{"compound": "Mg3Zn16AlO(OH)20F19", "space_group": "P1", "method": "r2SCAN", "cell volume per atom [Å^3/atom]": 8.8}
{"compound": "MgCdHf2N4", "space_group": "P2/c", "method": "r2SCAN", "cell volume per atom [Å^3/atom]": 11.9}